Calculated properties

Within r2SCAN ΔSCF on r2SCAN+rVV10 geometries, a surface Al atom (bonded to 3 O, and to C of the adsorbate; 0.4 Å above the adsorbate-free surface's top heavy atom; one of 2 alike) beside intact adsorbed AlMe2(OiPr) on clean α-Al<sub>2</sub>O<sub>3</sub>(0001) slab (surface coverage 0.73 nm⁻²) (remark: its lab check passed, but had no case like this; at best metastable, as a reacted form is lower) is found to have an Al 2p3/2 CLS relative to the substrate component of 0.17 eV, an Al 2p3/2 CLS in the initial-state approximation, relative to the substrate peak of -0.07 eV and a final-state contribution to the Al 2p3/2 core-level shift relative to the substrate peak of 0.24 eV.
Within r2SCAN, a N dopant on an O site in zircon-type HfO<sub>4</sub>Si (charge -1, Cs symmetry, atom: the defect's N, with 1 Si and 2 Hf as neighbours) is found to have a largest eigenvalue of the on-site force-constant matrix (all other atoms held fixed) of 52.9 eV/Å², an on-site force constant along the intermediate principal axis (all other atoms fixed) of 18.4 eV/Å² and an on-site force constant along the softest direction (all other atoms fixed) of 6.66 eV/Å².
Within PBEsol on r2SCAN geometries, Fe on Al's site at the I1 stacking fault on (0001) in AlN (P6<sub>3</sub>mc, no. 186) (q = 0) (remark: not checked against measurements) is found to have an E<sub>seg</sub> at the site nearest the fault plane, negative for binding of -0.048 eV and an E<sub>seg</sub> at the most stable site near the fault, negative for binding of -0.081 eV.
Within r2SCAN, interstitial N in CuAl (C2/m) (cell with β = 125°) (remark: not checked against measurements) is found to have a relative formation energy of N (most stable site = 0) under extreme Cu-rich conditions, at which a native defect forms at no energy cost of 0.01 eV, a relative formation energy of N (most stable site = 0) under extreme Al-rich conditions, at which a native defect forms at no energy cost of 0.46 eV and a formation energy relative to the most stable N site, at the midpoint of the chemical potential range of 0.24 eV.
Within LAK on r2SCAN geometries, an O atom (bonded to 3 In and 1 Zn at 2.01 to 2.38 Å) in amorphous In-Zn oxide (In:Zn = 1:1) (defect-free, quenched sample 2) (remark: such values missed their lab check; a learned potential made the glass) is found to have a ¹⁷O quadrupolar coupling constant C_Q of -3.67 MHz.
gaseous HfF(OH)2⁺ (singlet, cation of: fluorodihydroxohafnium) was studied in ωB97X-D3(BJ), where its Hirshfeld charge q(Hf) equals 1.39 e, its Hirshfeld charge q(F) equals -0.21 e and its Hirshfeld charge per hydroxo ligand equals -0.09 e.
Within r2SCAN, Ge_db + F (site back-bonded to three Ge) near the interface of an Al<sub>2</sub>O<sub>3</sub> film on a Ge(001) substrate (in the germanium layer, 0.5 Å away from interface 2 with Al<sub>2</sub>O<sub>3</sub>, bottom (001) face) (remark: one site in one model; the site was built around H, so may be tight; a lower structure may be missing; the defect moves or rebonds away from this site; not checked against measurements) is found to have an energy of the passivation reaction with respect to free F<sub>2</sub> molecules, for a Fermi level at the center of the Ge bandgap (negative values exothermic) of -3.50 eV and an energy change on passivation by HF, giving off 1/2 H<sub>2</sub>, with the Fermi level at the centre of the germanium band gap (negative if energy is released) of -0.68 eV.
Within HSE06 ΔSCF on r2SCAN geometries, an arsenic–indium divacancy in CuAu-type As<sub>2</sub>GaIn (In and Ga in alternate (001) planes (the real alloy is mostly random), charge 0, atom: In with 3 As at 2.57 to 2.60 Å, 3.1 Å from the defect) (remark: such values missed their lab check, which had only other elements; one k-point can split like atoms by about 0.3 eV) is found to have an In 3d core-level shift relative to the perfect crystal of 0.69 eV.